{"compound": "ZnTe5", "space_group": "Pmna", "method": "DFT-PBEsol", "density [g/cm³]": 7.054, "mean distance to the nearest neighbour [Å]": 2.906, "lattice constant a [Å]": 7.718, "lattice constant b [Å]": 6.260, "lattice constant c [Å]": 6.853, "mean distance from the Zn site to its 6 nearest neighbours [Å]": 2.894}
{"compound": "TiCl3", "system": "sheet", "method": "DFT-PBE", "mean distance to the nearest neighbour [Å]": 2.427, "height between the outermost atoms [Å]": 2.818, "lattice constant a [Å]": 6.098, "mean distance from the Ti site to its 6 nearest neighbours [Å]": 2.427}
{"compound": "Li2TaNbO6", "space_group": "R3", "system": "+1.6% uniaxial strain along [0001]", "method": "DFT-PBE", "lattice constant a [Å]": 5.168, "lattice constant c [Å]": 14.18, "density [g/cm³]": 5.828, "mean distance to the nearest neighbour [Å]": 1.939, "shortest distance from Ta to its first shell of neighbours [Å]": 1.910, "longest distance from Ta to its first shell of neighbours [Å]": 2.128}
{"compound": "ordered Si0.5Ge0.375Sn0.125", "space_group": "Pm, monoclinic", "system": "+2% equibiaxial strain in (001)", "method": "DFT-PBEsol", "longest distance from Sn to its first shell of neighbours [Å]": 2.656, "strain normal to the (001) plane [%]": -0.951}
{"compound": "FeSO4", "space_group": "Cmcm", "system": "on the lattice of FeSeO4", "method": "DFT-PBEsol", "net magnetic moment [μB/atom]": 0.6}
{"compound": "PbSi4Ge5", "space_group": "Cm, monoclinic", "method": "DFT-PBEsol", "mean distance from the Pb site to its 4 nearest neighbours [Å]": 2.652}
{"compound": "HfSiC2", "space_group": "P3m1, trigonal", "method": "DFT-r2SCAN", "mean electron effective mass [m_e]": 0.64}
{"compound": "Fe2Co3Ni3", "space_group": "P-4m2", "method": "PW91", "density of states within about 0.2 eV of the Fermi level [states/eV per atom]": 0.750, "spin polarisation near the Fermi level [%]": -48.97, "largest spin moment on one atom [μB]": 2.725}
{"compound": "Ga3Al2As4Sb", "space_group": "R3m, rhombohedral", "system": "-0.8% equibiaxial strain in (0001)", "method": "GFN1-xTB (tight binding)", "energy relative to the unstrained cell [meV/atom]": 1.147, "mean in-plane stress, positive in tension [GPa]": -0.973}
{"compound": "ordered Hf0.8Ti0.2N", "space_group": "I4/mmm, tetragonal", "method": "PET-MAD-S 1.6 (machine-learned potential)", "remark": "without LO-TO splitting", "highest zone-center phonon frequency [cm-1]": 613}
{"compound": "Mg2Sc2AlGaO8", "space_group": "Pm", "method": "DFT-PBE", "mean electron effective mass [m_e]": 0.45}
{"compound": "18R-zinc sulfide", "system": "-0.5% strain applied along the [0001] axis", "method": "WC", "calculated smallest direct gap [eV]": 2.369, "experiment": "unstrained ZnS (sphalerite, F-43m): band gap 3.6 eV"}
{"compound": "Ga2AlP3", "space_group": "Imm2, orthorhombic", "method": "DFT-PBEsol", "lattice constant a [Å]": 3.853, "lattice constant b [Å]": 11.56, "lattice constant c [Å]": 5.448, "density [g/cm³]": 3.550, "mean distance to the nearest neighbour [Å]": 2.357}
{"compound": "In2GaSb3", "space_group": "P3m1, trigonal", "method": "PET-OMat-S (machine-learned potential)", "remark": "without LO-TO splitting", "highest zone-center phonon frequency [cm-1]": 191}
{"compound": "SiC", "space_group": "Pmma", "system": "at 8 GPa", "method": "DFT-r2SCAN", "longest distance from C to its first shell of neighbours [Å]": 1.555, "change in volume [%]": -5.120}
{"compound": "MgSnS2", "system": "sheet", "method": "DFT-PBE", "hole mass (harmonic mean over directions) [m_e]": 1.509}